Simulation summary

Task: estimate the r²SCAN result for CdTe (F-43m) at a substitutional Li doping level of 9.0×10²⁰ cm⁻³ (Cd-site dopant fraction x = 6.25%) (periodically repeated neutral impurity, at the pure host's r2SCAN+rVV10 lattice constants, SOC not included) (remark: not checked against measurements).
Answer: rms hole–impurity matrix element times supercell volume at momentum transfer 0.68 Å⁻¹, 0.19 eV from the band edge 23 eV Å³

Q: What does HISS give for interstitial O near the Si(001)/HfO2 interface (0.5 Å into the Si from interface 2, the lower (001) face of Si against HfO2, bonded to 2 Si at charge 0, Fermi level at the VBM of Si, against O2 molecules) (remark: one site in one model; not checked against measurements)?
A: The E_form(q = 0) is -4.29 eV.

Task: estimate the GGA-PBEsol result for the band of the bend of SiH bonded to three Ir (the higher in wavenumber of 2 such; one mode per cell) at the reacting site after the step SiH3* → SiH2* + H* (earlier: SiH4 dissociates at its bond to H) on bare Ir(111) surface (1.0 nm² per periodic cell) (remark: not checked against measurements; one H had left the Si atom beforehand, which the equation doesn't show; the product may have lower forms).
Answer: IR band intensity per simulation cell (electric field along the surface normal) 2.0 km/mol

Q: What does RPBE give for diffusion of S along the (10-13)[1-210] symmetric tilt GB in hcp Ru (remark: the same calculation in r2SCAN missed its lab check)?
A: The energy penalty for substitutional occupancy by S relative to its most stable state there is 0.00 eV, the energy of the S–vacancy complex on Ru sites above the most stable S configuration there is 0.83 eV and the ΔE_int for S (interstitial or interstitialcy, relative to the most stable S state there) is 0.05 eV.

Q: What does r2SCAN on HSE06 geometries give for the S–Au complex (S_{Si}–Au_{Si}) in elemental silicon-I (charge 0, spin 1/2, about Cs symmetry, nucleus: Si with 4 Si at 2.35 to 2.36 Å, 5.86 Å from the atom with the most spin, mean of 2 alike) (remark: the isotropic part lacks core polarization)?
A: The ²⁹Si isotropic hyperfine coupling constant is -11.6 MHz and the ²⁹Si anisotropic hyperfine parameter b (with A∥ = a + 2b) is -2.02 MHz.

Task: estimate the r2SCAN molecular dynamics result for the fluorine recoil atom in AlF3 (aluminium trifluoride) (α-AlF3 lattice, atom bound to 2 Al, 176-atom simulation cell, 0 K, knock-on along [-0.74 -0.26 1 0.58], 97° from the nearest bond direction, trajectory line passing 0.1 Å from the F atom 2.9 Å in front, single simulation with 24.8 eV given to the recoil).
Answer: primary knock-on atom (PKA) kinetic energy Ek at a simulation time of 339.97 fs 0.06 eV

Q: What does RPBE on rescaled r2SCAN geometries give for migration of the B interstitial in TiAlN2 (space group I41/amd) (path involves N kick-out, forming B_N) (remark: not checked against measurements; by separate channels that join only at a higher energy)?
A: The migration energy Em within the (001) plane excluding ZPE is 0.84 eV and the energy barrier to diffusion parallel to the (001) plane with zero-point vibrational energy from r2SCAN is 0.79 eV.

Task: estimate the harmonic transition-state theory on RPBE//rev-vdW-DF2 result for the reaction Al(CH3CH(CH2)CH3)(acac)* → Al(CH3CH(CH2)CH3)* + acac* on Al/Cu-terminated η2-CuAl(001) (axes b < c < a) (acac: acetylacetonate).
Answer: log10(k1/s⁻¹), forward step, T = 200 °C 0.9, log10(k1/s⁻¹), forward step, T = 300 °C 3.4, log10(k1/s⁻¹), forward step, T = 400 °C 5.1 and common logarithm of the rate constant of the back reaction in s⁻¹ per site, at 300 °C and unit coverages 5.8

Q: What does LAK ΔSCF on r2SCAN geometries give for a Zn atom (with a share of the trapped electrons; neighbours O at 1.99, 2.06 and 2.12 Å; nearest metal Zn at 2.38 Å; 4.31 Å from the defect) at interstitial H (charge -1; as a hydroxyl; nearest metals Ga at 2.4 Å, Zn at 2.6 Å, Zn at 2.7 Å, Zn at 3.1 Å and Ga at 3.2 Å) in amorphous Ga-Zn-O with Ga:Zn = 2:1 (remark: not checked against measurements; a learned potential made the glass; metals trap two of the electrons; without the cell's charged background, about 0.2 eV higher per unit of positive charge)?
A: The Zn 2p BE shift vs. mean Zn BE of the defect-free film is -0.39 eV.

Task: estimate the GGA-PBEsol result for P21/c ZrO2 with 3.12% of the cations replaced by Ga and 3.12% by V (zero external stress, random alloy modelled by one Zr30GaVO64 SQS) (remark: not checked against measurements).
Answer: total energy relative to the ferroelectric orthorhombic phase (Pca21) -47.4 meV per formula unit

Task: estimate the PBEsol on HSE06 geometries result for Sn-site In in tetragonal rutile tin(IV) oxide (charge +1, spin 1, about C2v symmetry, nucleus: Sn with 6 O at 2.01 to 2.18 Å, 2.18 Å from the atom with the most spin, mean of 2 alike) (remark: not a gapped ground state in this method; the isotropic part lacks core polarization).
Answer: Fermi contact term of the ¹¹⁹Sn hyperfine interaction 76.1 MHz and ¹¹⁹Sn dipolar hyperfine coupling T (A∥ = a_iso + 2T) 2.00 MHz

Task: estimate the TASK result for a near-interface H interstitial at SiO2 on GaN(1-100) (3.5 Å from interface 2 in a-SiO2, bonded to 1 O for q = +1 and to 1 Si for q = -1) (remark: one site in one model; its depth differs with its charge; the same calculation in HSE06 missed its lab check).
Answer: effective U for charge state 0 -3.73 eV

Q: What does r²SCAN give for an O atom (bonded to 4 In; 3.12 Å from the defect) at an O vacancy (charge 0; the missing O was bonded to 3 In and 1 Zn; nearest metals In at 1.2 Å, In at 2.2 Å, In at 2.4 Å, Zn at 2.6 Å and In at 3.6 Å) in amorphous In-Zn-O with In:Zn = 2:1 (remark: not checked against measurements; a learned potential made the glass; it may ionize in a larger cell; with the core hole its sign may differ)?
A: The initial-state O 1s binding energy relative to the average for oxygen in the defect-free film is -0.14 eV and the O 1s binding energy shift without final-state effects, relative to the same atom in the absence of the defect is 0.08 eV.

Task: estimate the HSE06 ΔSCF result for a Hf atom (bonded to 6 O at 1.95 to 2.42 Å; 2.2 Å from the defect's centre; 5.0 Å into the amorphous HfO2 from the other interface) at an O vacancy (charge +2; 5.5 Å into the amorphous HfO2 from the interface) in a stack of a-HfO2/a-In3GaZn2O8 stack (remark: atoms' shifts narrowly missed their lab check; one small model of the interface; includes a wider rearrangement of the stack; atoms move off their sites; the frozen core made Hf's shifts 21% too large in test molecules).
Answer: Hf 4f binding energy shift with respect to the same atom without the defect 0.69 eV

Task: estimate the transition-state theory with Eckart tunneling on PBE0-D3(BJ)//ωB97X-D3(BJ) result for the gas-phase protolysis WH2Cp2 + CH3CH2OH → WH(CH3CH2O)Cp2 + H2 (remark: the same calculation in ωB97M-V missed its lab check on rates).
Answer: log10 rate constant (cm3 molecule-1 s-1, 100 °C, high-P limit) -45.0, log10 rate constant (cm3 molecule-1 s-1, 200 °C, high-P limit) -38.7, log10 rate constant (cm3 molecule-1 s-1, 300 °C, high-P limit) -34.5 and log10 rate constant (cm3 molecule-1 s-1, 400 °C, high-P limit) -31.5

Task: estimate the DD-PBE0 on HSE06 geometries result for the Ti–Si complex (Ti_{Si}–Si_{N}) in β-trisilicon tetranitride (space group P63/m) (charge +3, spin 1, on the N site with 3 Si at a mean 1.74 Å, about Cs symmetry, nucleus: Si with 3 N at 1.70 to 1.75 Å, 2.71 Å from the atom with the most spin, mean of 2 alike).
Answer: Voronoi spin population of the atom 0.047 electrons

Task: estimate the PBEsol ΔSCF on r2SCAN+rVV10 geometries result for an O atom (in C11H20O2; bonded to H and C; donating an H bond to O) of reacted 2,2,6,6-tetramethyl-3,5-heptanedione (enol) (turned into C12H23O2 (with CH3 from the slab, on Si)) on amorphous SiO2 with 2.1 OSiMe3 and 2.1 OH per nm² (coverage 0.69 per nm²) (remark: not checked against measurements; one small patch, and a learned potential made the glass; the surface is metastable, as it has a lower form; other products may be lower).
Answer: core-level O 1s binding-energy shift (relative to O bonded to H and C in gaseous Hthd) -0.96 eV

Q: What does r2SCAN on HSE06 geometries give for S on O's site next to Ti on Hf's site in monoclinic HfO2 (space group P21/c) (charge +1, spin 1/2, on the O site with 3 Hf at a mean 2.08 Å, about C1 symmetry, nucleus: O with 2 Hf at 2.06 to 2.09 Å, 1 Ti at 2.19 Å and 1 S at 2.27 Å, 2.27 Å from the atom with the most spin) (remark: this charge is never the stable one; in a test radical the isotropic part was over 25% off the all-electron value)?
A: The Fermi contact hyperfine coupling a_iso of ¹⁷O is -74.6 MHz and the axial component of the ¹⁷O hyperfine tensor, (A∥ − A_iso)/2 is -50.0 MHz.

Task: estimate the r2SCAN with a full core hole result for an O atom (neighbours Zn at 1.92 Å (which has 4 O), Zn at 1.92 Å (4 O), Zn at 1.96 Å (4 O), In at 2.15 Å (6 O); 2.64 Å from the defect) at an O vacancy (charge +2; the missing O was bonded to 1 Ga and 2 Zn; nearest metals Zn at 2.3 Å, Zn at 2.4 Å, Ga at 2.5 Å, Zn at 2.9 Å and Ga at 3.0 Å) in amorphous multicomponent oxide with In, Ga and Zn cations in a mole ratio of 1:3:6 (1 eV broadening applied, energy calibrant: measured ZnO peak) (remark: such values missed their lab check; a learned potential made the glass).
Answer: X-ray absorption onset E_onset at the O K edge (0.25 Mb criterion) 532.19 eV, center of gravity of the O K-edge absorption from 528 to 548 eV 538.69 eV, location of the 1st of 3 maxima in the O K-edge absorption cross-section 533.4 eV, position of the 2nd of 3 oxygen K-edge absorption peaks 536.4 eV and O K-edge photoabsorption peak location (no. 3 of 3) 539.3 eV

Task: estimate the HSE result for the H–Sc complex (H_{i}–Sc_{Zr}) in baddeleyite (zirconium(IV) oxide) (charge +1, spin 1/2, about C1 symmetry, nucleus: O with 1 H at 1.85 Å, 2 Zr at 2.07 to 2.20 Å and 1 Sc at 2.11 Å, 2.68 Å from the atom with the most spin) (remark: a lower, rearranged state exists).
Answer: Fermi contact hyperfine coupling a_iso of ¹⁷O -15.1 MHz, axial component of the ¹⁷O hyperfine tensor, (A∥ − A_iso)/2 -12.6 MHz, e²qQ/h for ¹⁷O -1.21 MHz, ηQ 0.25, Voronoi spin population of the atom 0.074 electrons and integrated s spin density inside the atomic PAW sphere 0.002 electrons

Q: What does HSE06 on r2SCAN geometries give for an O atom (bonded to 1 In, 1 Ga and 1 Zn; 1.89 Å from the defect) at interstitial H (charge +1; as a hydroxyl; nearest metals Zn at 2.4 Å, Zn at 2.5 Å, Zn at 2.6 Å, Ga at 2.9 Å and Zn at 3.2 Å) in amorphous multicomponent oxide with In, Ga and Zn cations in a mole ratio of 2:1:3 (remark: such values missed their lab check; a learned potential made the glass; includes a lasting rearrangement of the glass)?
A: The ¹⁷O QCC (C_Q) is -3.32 MHz.

Q: What does DD-PBE0 on HSE06 geometries give for the O–C complex (O_{N}–C_{N}) in hexagonal boron nitride (at the experimental lattice constants, +1 charge state, spin-1/2, near-Cs symmetry)?
A: The sum of B atomic spin populations is 0.14 electrons, the sum of C atomic spin populations is 0.60 electrons, the sum of N atomic spin populations is 0.25 electrons and the sum of O atomic spin populations is 0.01 electrons.

Task: estimate the LAK on r2SCAN geometries result for an O atom (neighbours Ga at 1.75 Å (which has 4 O), Ga at 1.80 Å (4 O); 2.48 Å from the defect) at an O vacancy holding two H (charge 0; as two H on metals; the missing O was bonded to 3 Ga; nearest metals Ga at 1.9 Å, Ga at 2.2 Å, Ga at 2.6 Å, Ga at 2.7 Å and Ga at 2.9 Å) in Ga2O3 in the amorphous state (remark: such values missed their lab check; a learned potential made the glass).
Answer: ¹⁷O QCC (C_Q) -6.25 MHz and asymmetry parameter η of the electric field gradient tensor 0.76

Task: estimate the rev-vdW-DF2 result for MoO2Br2 adsorbed on the silicon-terminated (112) face of tetragonal MoSi2 already covered with 7.3 hydrogen atoms per square nanometer (slab cell with a surface area of 1.24 nm²) (remark: the surface itself rearranges; the layer rearranges into a higher form than its reference, and a lower one may exist).
Answer: r_max(Mo–O), adsorbate-internal bonds 2.13 Å